GGA-PBEsol predicts that HfCoNiSi₂ (I4̄m2) (+3.6% (110) biaxial strain, out-of-plane dimension fixed) has a mean nearest-neighbour (NN) spacing of 2.407 Å, a shortest Si–neighbor distance in the first coordination shell of 2.290 Å and a maximum first-shell bond length around silicon of 2.391 Å.
PET-OMat-S (machine-learned potential) gives RuPdSi4 (P4/mmm) a bulk elastic modulus of 147 GPa.
TPSS gives B3 aluminum monophosphide (+1.2% (110) biaxial strain) a cell volume per atom of 21 Å^3/atom.
GGA-PBEsol predicts that ordered Ga₀.₆₂₅Al₀.₃₇₅N (Cm) (uniaxial strain ε = +1% along [001]) has a CBM effective mass of 0.22 m0.
PBE+D3 predicts that CuAu-I ordered In₀.₅Ga₀.₅As (P4̄m2) has a bulk elastic modulus of 57 GPa.
GGA-PBE predicts that W3Mn2C (R32) has a maximum spin magnetic moment on a single atom of 2.480 μB.
GGA-PBEsol gives NbZrSi₂O₈ (I4̄m2) a ΔH_f of -2.9 eV per atom.
HSE06@PBE gives Y3GaN4 (P3m1) a computed band-gap energy of 1.7 eV.